Computed values

Crystal & Case & Functional & Remark & Result \\
\hline
amorphous In-Ga-Zn oxide (In:Ga:Zn = 1:1:4) & Zn atom (neighbours O at 1.92, 1.96 and 1.98 Å; nearest metal Zn at 2.74 Å; 1.99 Å from the defect) with the most spin in its sphere at an O vacancy (charge +1; the missing O was bonded to 4 Zn; nearest metals Zn at 2.0 Å, Zn at 2.1 Å, Zn at 2.2 Å, Zn at 3.2 Å and Zn at 3.3 Å) & r²SCAN & not checked against measurements; a learned potential made the glass; the isotropic part lacks core polarization; this form is never the stable one in HSE06 & isotropic ⁶⁷Zn hyperfine coupling 229 MHz; principal ⁶⁷Zn hyperfine value (smallest in size) 218 MHz; principal ⁶⁷Zn hyperfine value (middle in size) 220 MHz; principal ⁶⁷Zn hyperfine value (largest in size) 248 MHz \\
am-InGaZnO4 & Zn atom (neighbours O at 1.85, 1.92, 2.11 and 2.16 Å; nearest metal Ga at 2.82 Å; 2.77 Å from the defect) at an O vacancy (charge +1; the missing O was bonded to 1 Ga and 3 Zn; nearest metals Ga at 1.6 Å, Zn at 2.0 Å, Zn at 2.7 Å, Zn at 2.8 Å and Ga at 3.6 Å) & HSE06 on r²SCAN geometries & not checked against measurements; a learned potential made the glass; the isotropic part lacks core polarization; this form is never the stable one in HSE06 & isotropic ⁶⁷Zn hyperfine coupling -3.9 MHz; principal ⁶⁷Zn hyperfine value (smallest in size) -3.0 MHz; principal ⁶⁷Zn hyperfine value (middle in size) -4.1 MHz; principal ⁶⁷Zn hyperfine value (largest in size) -4.6 MHz \\
amorphous In-Ga-Zn oxide (In:Ga:Zn = 1:1:2) & Zn atom (neighbours O at 1.89, 2.04 and 2.09 Å; nearest metal Zn at 2.56 Å; 2.07 Å from the defect) at an O vacancy (charge +1; the missing O was bonded to 1 In, 1 Ga and 2 Zn; nearest metals Zn at 1.8 Å, Zn at 2.1 Å, In at 2.1 Å, Ga at 2.4 Å and Zn at 3.5 Å) & r²SCAN & not checked against measurements; a learned potential made the glass; it may ionize in a larger cell; the isotropic part lacks core polarization; this form is never the stable one in HSE06 & isotropic ⁶⁷Zn hyperfine coupling 194 MHz; principal ⁶⁷Zn hyperfine value (smallest in size) 183 MHz; principal ⁶⁷Zn hyperfine value (middle in size) 187 MHz; principal ⁶⁷Zn hyperfine value (largest in size) 212 MHz \\
non-crystalline Ga-Zn oxide of metal composition Ga:Zn = 1:5 & Zn atom (neighbours O at 1.85, 1.96, 2.09 and 2.13 Å; nearest metal Zn at 2.80 Å; 5.38 Å from the defect) at an O vacancy (charge +1; the missing O was bonded to 4 Zn; nearest metals Zn at 1.8 Å, Zn at 1.9 Å, Zn at 2.0 Å, Zn at 2.4 Å and Zn at 3.1 Å) & r²SCAN & not checked against measurements; a learned potential made the glass; the isotropic part lacks core polarization; this form is never the stable one in HSE06 & isotropic ⁶⁷Zn hyperfine coupling 12.1 MHz; principal ⁶⁷Zn hyperfine value (smallest in size) 11.3 MHz; principal ⁶⁷Zn hyperfine value (middle in size) 11.6 MHz; principal ⁶⁷Zn hyperfine value (largest in size) 13.5 MHz \\
amorphous In-Ga-Zn oxide (In:Ga:Zn = 1:3:6) & metal with the most spin at interstitial H (charge 0; with a neutral H atom or a hole on O) & LAK on r²SCAN geometries & a learned potential made the glass; the isotropic part lacks core polarization; such forms are almost never the stable ones; some sites aren't minima in HSE06; most sites ionize in HSE06 & isotropic ⁶⁷Zn hyperfine coupling (mean over 10 sites where that is Zn) -45.0 MHz; isotropic ⁶⁷Zn hyperfine coupling (lowest of 10 sites where that is Zn) -59.0 MHz; isotropic ⁶⁷Zn hyperfine coupling (highest of 10 sites where that is Zn) -19.0 MHz; scatter (1σ) of the isotropic ⁶⁷Zn hyperfine coupling (over 10 sites where that is Zn) 14 MHz; isotropic ⁶⁷Zn hyperfine coupling (mean over the 3 sites where it's bonded to 3 O and 1 H) -47.0 MHz; isotropic ⁶⁷Zn hyperfine coupling (mean over the 5 sites where it's bonded to 4 O and 1 H) -52.0 MHz \\
non-crystalline Ga-Zn oxide of metal composition Ga:Zn = 1:1 & Zn atom (neighbours O at 1.93, 1.97 and 2.03 Å; nearest metal Ga at 2.77 Å; 1.91 Å from the defect) at an O vacancy (charge +1; the missing O was bonded to 2 Ga and 2 Zn; nearest metals Ga at 1.9 Å, Zn at 1.9 Å, Zn at 2.5 Å, Zn at 3.0 Å and Ga at 3.1 Å) & HSE06 on r²SCAN geometries & not checked against measurements; a learned potential made the glass; the isotropic part lacks core polarization; this form is never the stable one in HSE06 & isotropic ⁶⁷Zn hyperfine coupling 128 MHz; principal ⁶⁷Zn hyperfine value (smallest in size) 122 MHz; principal ⁶⁷Zn hyperfine value (middle in size) 123 MHz; principal ⁶⁷Zn hyperfine value (largest in size) 140 MHz \\
non-crystalline Ga-Zn oxide of metal composition Ga:Zn = 1:2 & Zn atom (neighbours O at 1.86, 1.96 and 2.13 Å; nearest metal Zn at 2.51 Å; 2.03 Å from the defect) with the most spin in its sphere at an O vacancy (charge +1; the missing O was bonded to 1 Ga and 3 Zn; nearest metals Zn at 2.0 Å, Zn at 2.1 Å, Zn at 2.3 Å, Zn at 3.0 Å and Ga at 3.0 Å) & r²SCAN & not checked against measurements; a learned potential made the glass; the isotropic part lacks core polarization; this form is never the stable one in HSE06 & isotropic ⁶⁷Zn hyperfine coupling 276 MHz; principal ⁶⁷Zn hyperfine value (smallest in size) 263 MHz; principal ⁶⁷Zn hyperfine value (middle in size) 266 MHz; principal ⁶⁷Zn hyperfine value (largest in size) 297 MHz \\
amorphous In-Zn oxide (In:Zn = 1:5) & Zn atom (neighbours O at 1.86, 1.94 and 1.98 Å; nearest metal Zn at 2.62 Å; 2.21 Å from the defect) at an O vacancy holding one H (charge 0; as H on metal; the missing O was bonded to 1 In and 2 Zn; nearest metals In at 1.7 Å, Zn at 2.2 Å, Zn at 2.5 Å, Zn at 2.6 Å and Zn at 3.1 Å) & r²SCAN & not checked against measurements; a learned potential made the glass; the isotropic part lacks core polarization; this form is never the stable one in HSE06 & isotropic ⁶⁷Zn hyperfine coupling 5.7 MHz; principal ⁶⁷Zn hyperfine value (smallest in size) -1.5 MHz; principal ⁶⁷Zn hyperfine value (middle in size) 1.8 MHz; principal ⁶⁷Zn hyperfine value (largest in size) 17.0 MHz \\
amorphous multicomponent oxide with In, Ga and Zn cations in a mole ratio of 1:3:2 & Zn atom (neighbours O at 2.02, 2.07, 2.12, 2.12 and 2.15 Å; nearest metal Zn at 3.02 Å; 4.41 Å from the defect) at interstitial H (charge 0; as H on metal; nearest metals Zn at 1.6 Å, Ga at 2.5 Å, Zn at 2.8 Å, Ga at 3.0 Å and In at 3.2 Å) & r²SCAN & a learned potential made the glass; the structure isn't a minimum in HSE06; the isotropic part lacks core polarization; this form is never the stable one in HSE06 & isotropic ⁶⁷Zn hyperfine coupling -5.0 MHz; principal ⁶⁷Zn hyperfine value (smallest in size) -4.3 MHz; principal ⁶⁷Zn hyperfine value (middle in size) -4.9 MHz; principal ⁶⁷Zn hyperfine value (largest in size) -5.7 MHz \\
non-crystalline In-Zn oxide of metal composition In:Zn = 1:2 & Zn atom (neighbours O at 1.87, 1.99 and 2.04 Å; nearest metal In at 2.66 Å; 3.06 Å from the defect) at an O vacancy holding one H (charge 0; as H on metal; the missing O was bonded to 3 Zn; nearest metals Zn at 1.6 Å, Zn at 1.7 Å, Zn at 2.8 Å, Zn at 3.1 Å and In at 3.2 Å) & HSE06 on r²SCAN geometries & not checked against measurements; a learned potential made the glass; the isotropic part lacks core polarization; this form is never the stable one in HSE06 & isotropic ⁶⁷Zn hyperfine coupling 318 MHz; principal ⁶⁷Zn hyperfine value (smallest in size) 305 MHz; principal ⁶⁷Zn hyperfine value (middle in size) 307 MHz; principal ⁶⁷Zn hyperfine value (largest in size) 343 MHz \\
non-crystalline Ga-Zn oxide of metal composition Ga:Zn = 5:1 & Zn atom (neighbours O at 1.92, 1.92, 2.01 and 2.14 Å; H at 1.86 Å; nearest metal Ga at 2.88 Å; 1.86 Å from the defect) at interstitial H (charge 0; as H on metal; nearest metals Zn at 1.9 Å, Ga at 1.9 Å, Ga at 2.2 Å, Ga at 2.9 Å and Zn at 2.9 Å) & HSE06 on r²SCAN geometries & a learned potential made the glass; the isotropic part lacks core polarization; this form is never the stable one in HSE06 & isotropic ⁶⁷Zn hyperfine coupling -21.1 MHz; principal ⁶⁷Zn hyperfine value (smallest in size) -11.2 MHz; principal ⁶⁷Zn hyperfine value (middle in size) -24.4 MHz; principal ⁶⁷Zn hyperfine value (largest in size) -27.8 MHz \\
amorphous multicomponent oxide with In, Ga and Zn cations in a mole ratio of 2:3:1 & Zn atom (neighbours O at 1.93, 1.93, 2.03 and 2.10 Å; nearest metal Ga at 2.74 Å; 2.23 Å from the defect) at an O vacancy (charge +1; the missing O was bonded to 2 In, 1 Ga and 1 Zn; nearest metals In at 1.9 Å, Zn at 2.2 Å, In at 2.4 Å, Ga at 2.6 Å and Ga at 3.7 Å) & r²SCAN & not checked against measurements; a learned potential made the glass; it may ionize in a larger cell; the isotropic part lacks core polarization; this form is never the stable one in HSE06 & isotropic ⁶⁷Zn hyperfine coupling 24.7 MHz; principal ⁶⁷Zn hyperfine value (smallest in size) 21.9 MHz; principal ⁶⁷Zn hyperfine value (middle in size) 23.9 MHz; principal ⁶⁷Zn hyperfine value (largest in size) 28.3 MHz \\